Calculated properties

amorphous In-Ga-Zn-O (In:Ga:Zn = 5:1:3), In atom (bonded to 5 O; 2.68 Å from the defect) at interstitial H (charge -1; as H on metal; nearest metals Zn at 1.7 Å, In at 1.9 Å, In at 2.7 Å, In at 3.3 Å and Ga at 3.3 Å) | r²SCAN (remark: such values missed their lab check, which had only other elements; a learned potential made the glass; usually not the lowest form at this charge) | ¹¹⁵In nuclear quadrupole coupling constant (C_Q) 266 MHz | η (EFG) 0.59
amorphous SiO2 with 4.1 OH per nm², etch step (*O)3SiF + CF2(g) → (*O)2SiF-CF2-*O (CF2 inserting into the Si-O back bond), at a site with one Si that starts bonded to F at 1.58, O at 1.60, O at 1.61 and O at 1.63 Å, whose 1.60 Å bond breaks, 1.45 nm² cell | transition-state theory on RPBE//r²SCAN+rVV10 (remark: r2SCAN+rVV10 missed its lab check on barriers; one patch of a glass that a learned potential made; one site of one small amorphous model; the reference surface relaxed to a lower form; the surface is metastable, as it has a lower form) | log10 of the rate of passage through the TS in s⁻¹ per free site from the gas-phase reactant at 1 Torr and 25 °C -16.1 | log10 of the rate of passage through the TS in s⁻¹ per free site from the gas-phase reactant at 1 Torr and 250 °C -8.9 | log10 of the rate of passage through the TS in s⁻¹ per free site from the gas-phase reactant at 1 Torr and 600 °C -5.0
gaseous LaCl3(py), name: trichloro(pyridine)lanthanum | binary-encounter-Bethe (BEB) theory on Hartree-Fock orbitals with an ωB97M-V threshold (remark: not checked against measurements) | total EI cross section (100 eV) 24.9 Å² | total EI cross section (200 eV) 19.5 Å² | total EI cross section (500 eV) 11.3 Å² | total EI cross section (1000 eV) 6.85 Å²
HF-adsorbed anatase TiO2(001) (10.9 HF/nm², initially bare), removal of one surface atom as H2O(g), lateral cell area of 1.28 nm² | HSE06//r²SCAN+rVV10 (remark: not checked against measurements; a rebuilt layer, which a real surface needn't reach; an upper bound; the starting surface has a lower form) | lowest-energy removal cost among the sites examined, any ligands taken off the surface 0.50 eV
hydroxylated monoclinic-phase HfO2 (-111), OH site density 2.3 per nm² terminal plus 2.3 per nm² bridging, reaction O-H* + Ta(NMe2)5 → O-Ta(NMe2)4* + HNMe2 (first ligand exchange), 1.31 nm² slab cell | ωB97M-V//r²SCAN+rVV10 (remark: r2SCAN+rVV10 missed its lab check on barriers; a barrierless path may exist; the path ends above the lowest product, and the step's own rise may be far lower) | max(E_j − E_i) over all states i and later states j of the reaction path, including the desorbed state 0.92 eV
aluminum nitride, Hf–Zn defect pair (HfAl–ZnAl), charge +1, spin 1/2, about Cs symmetry, nucleus: N with 4 Al at 1.89 to 1.90 Å, 2.92 Å from the atom with the most spin | r²SCAN on HSE06 geometries (remark: in a test radical the isotropic part was over 25% off the all-electron value) | ¹⁴N Fermi contact hyperfine constant 3.72 MHz | nitrogen-14 anisotropic hyperfine parameter (A∥ − a)/2 2.96 MHz
m-zirconium dioxide, F–Sc defect pair (FO–ScZr), charge +1, spin 1/2, on the O site with 3 Zr at a mean 2.09 Å, about C1 symmetry, nucleus: O with 1 Sc at 2.16 Å and 2 Zr at 2.19 to 2.26 Å, with the most spin | r²SCAN on HSE06 geometries | eQV_zz/h at the ¹⁷O nucleus -12.6 MHz | spin density integrated over the atom's Voronoi cell 0.718 electrons
In2Te3 monolayer (α-In2Se3 prototype), lowest form kept from a search in a 1×1 cell, on the polar form's lattice, space group P3m1 | r²SCAN+rVV10 (remark: not checked against measurements; only roughly relaxed, and may have returned to the polar or another known form) | relative energy with respect to the polar structure 0.00 meV per 5-atom cell | magnitude of the electrostatic potential step across it 1.00 V | vertical distance between the topmost and bottommost atoms 7.35 Å
copper dialuminide in I4/mcm, random distribution of Ru on the Cu sublattice, defect-to-lattice-site ratio 11.9:100, corresponding to 36% of the copper positions | PBEsol | crystal density 4.85 g cm⁻³ | (V − V_perfect)/V_perfect at equal number of lattice sites (uncertainty ≥ 0.5 pp) 3.1 %
aniline adsorbed on GaN(0001), with three F for every four top Ga atoms, coverage 0.95 per nm², intact | ωB97M-V//r²SCAN+rVV10 (remark: not checked against measurements; the slab has an unscreened polarization field; a bond of the surface opens) | adsorption energy (negative if bound) -3.20 eV
amorphous Si4O5N2, reaction Si-N + HBr → Si-Br + H-N of one molecule with one Si-N bond, at one 1.73 Å bond picked as typical, with the attacked Si bonded to 2 O and 2 N, and the leaving N to 3 Si at angles of 123° and 125° to the bond | transition-state theory on r²SCAN+rVV10 (remark: not checked against measurements; a learned potential made the glass; rough, as the saddle's unstable mode wasn't resolved; the attacked bond doesn't fully break; no tunnelling or back reaction) | log10 of the attempt frequency in s⁻¹ at 900 °C, including the zero-point energy factor 12.3
Al(N(CH3)2) adsorbed on Al-terminated D023-ZrAl3(110) | rev-vdW-DF2 (remark: this method missed its lab check) | reaction energy to form it from solid aluminum and gaseous CH4, NH3 and H2 0.86 eV
TiCl4(a) → TiCl3(a) + Cl(a) on Al-terminated Al3Ti(110) predosed to a coverage of 17.1 H atoms/nm², simulation cell of 1.4 nm² in the surface plane | optB88-vdW//rev-vdW-DF2 (remark: the same calculation in rev-vdW-DF2 missed its lab check on clean surfaces' barriers; the search may have missed a lower arrangement of the layer; it binds differently on the clean surface) | difference in gas-referenced transition-state energy between the covered and clean surfaces (covered − clean) 0.50 eV
vacancy-compensated La-doped HfO2 in the antipolar Pbca structure, 12.5% La on cation sites, 3.12% V_O on O sites, coherent with the (111) plane of the polar phase at 0% biaxial strain, in its own most stable orientation, one SQS supercell (Hf28La4O62) | HSE06 on r²SCAN+rVV10 geometries (remark: not checked against measurements) | calculated VBM–CBM gap (counting any defect levels) 5.48 eV
gallium phosphide, Cu-for-Ga substitution (CuGa), charge -1, spin 1/2, about C1 symmetry, nucleus: P with 4 Ga at 2.36 to 2.39 Å, 5.93 Å from the atom with the most spin | HSE06 (remark: the isotropic part lacks core polarization) | ³¹P principal hyperfine coupling constant (smallest in magnitude) 16.7 MHz | ³¹P A-tensor principal component of second-largest magnitude 17.2 MHz | largest-magnitude principal value of the ³¹P hyperfine tensor 54.5 MHz
(Gd + F)-doped rutile TiO2 (16-f.u. cell, 1 Ti replaced with Gd, 1 O replaced with F), minimum-energy configuration among those examined, no residual stress, sp. gr. Cm | PBEsol (remark: not checked against measurements; the rutile cell can't hold a distortion that may lower it) | lowest optical phonon frequency ω(Γ) for the 48-atom cell with no LO-TO correction 53 cm⁻¹ | frequency of the hardest optical Γ mode in the 48-atom cell with no LO-TO correction 811 cm⁻¹
gas-phase ligand exchange Sc(Me-amd)Cp2 + AlH3 → ScH(Me-amd)Cp + AlH2Cp, Me-amd: N,N'-dimethylacetamidinate | PW6B95-D3(BJ)//ωB97X-D3(BJ) (remark: not checked against measurements) | 298 K reaction enthalpy 109.6 kJ mol⁻¹
cyclo[CH2CH2CH2CH2CH2CH2CH2CH]* → cyclo[CH2CH2CH2CH2CH2CH2CHCH]* + H* on Ir(100) | harmonic transition-state theory on optB88-vdW//rev-vdW-DF2 (remark: the same calculation in rev-vdW-DF2 missed its lab check on barriers) | decadic logarithm of the forward rate coefficient in s⁻¹ at 200 °C 11.0 | decadic logarithm of the forward rate coefficient in s⁻¹ at 300 °C 11.3 | decadic logarithm of the forward rate coefficient in s⁻¹ at 400 °C 11.5 | log₁₀(k_−1/s⁻¹), reverse step, per site with θ = 1 for each reacting adsorbate, T = 300 °C 4.8
amorphous InGaZnO4 of low density (5.24 g/cm³), O atom (bonded to 1 In, 1 Ga and 1 Zn; 2.60 Å from the defect) at an O vacancy with one H 2.4 Å away (charge -1; as H on metal; the missing O was bonded to 1 Ga and 2 Zn; the metals nearest to the vacant site are Zn at 1.5 Å, Ga at 1.6 Å, Zn at 1.6 Å, Zn at 3.5 Å and Ga at 3.6 Å) | r²SCAN (remark: not checked against measurements; a learned potential made the glass; metals trap two of the electrons, and in HSE06 such forms are almost never as stable as charge +1; without the cell's charged background, about 0.2 eV higher per unit of positive charge; with the core hole its sign may differ) | initial-state O 1s binding energy relative to the average for oxygen in the defect-free film -0.23 eV | initial-state oxygen 1s core-electron binding energy minus that of the same atom without the defect -0.14 eV
4H-silicon carbide, Cl–F defect pair (Cl_{C}–F_{i}), 4H polytype, charge -1, spin 1/2, on the hexagonal site of C, about C1 symmetry, nucleus: Cl with 3 Si at 2.03 to 2.53 Å and 1 F at 2.20 Å, part of the defect, 2.53 Å from the atom with the most spin | PBEsol on HSE06 geometries (remark: the isotropic part lacks core polarization; in a test radical the isotropic part was over 25% off the all-electron value) | a_iso(³⁵Cl) 15.2 MHz | anisotropic ³⁵Cl hyperfine parameter b (A∥ = a + 2b) 2.21 MHz
alpha-Al2O3 in R-3c, Ca on Al's site next to F on O's site, charge +1, spin 1/2, about C1 symmetry, nucleus: Al with 6 O at 1.80 to 2.17 Å, 2.17 Å from the atom with the most spin | PBEsol on HSE06 geometries | aluminum-27 nuclear quadrupole coupling eQV_zz/h -6.82 MHz | spin density integrated over the atom's Voronoi cell -0.002 electrons
O dangling bond (back-bonded to two Hf atoms) with added H near the amorphous HfO2/monolayer MoS2 interface, within non-crystalline HfO2, 1.2 Å from interface no. 2 | HSE06+D3(BJ) (remark: one site in one model; shallow levels aren't counted; a lower structure may be missing) | thermodynamically stable charge state over the entire 1L-MoS2 band gap 0.00 e
purple plague in Fm-3m, unsupported 2.97-nm-thick nanosheet with (110) faces, made, at 300 K, for charge transport in the [1-10] direction in a slab of 14 atomic planes | r²SCAN (remark: not checked against measurements) | ballistic conductance per unit width G/W 25.1 G₀/nm | area-specific ballistic conductance G_bal/A 0.655 ×10¹⁵ S/m² | ballistic conductance per unit area relative to bulk 0.919 | electrical conductivity normalized to the bulk value for the same constant relaxation time 0.799
reaction Ru(dmpd)2* + O* → Ru(CH3C(CH)CHC(CH2)CH3)(dmpd)* + OH* on Ru(0001) precovered with 5.0 O per nm², 1.59 nm² cell, dmpd: 2,4-dimethylpentadienyl | optB88-vdW//rev-vdW-DF2 (remark: the same calculation in rev-vdW-DF2 missed its lab check on clean surfaces' barriers; the clean surface's cell may differ in width) | difference in gas-referenced transition-state energy between the covered and clean surfaces (covered − clean) 0.40 eV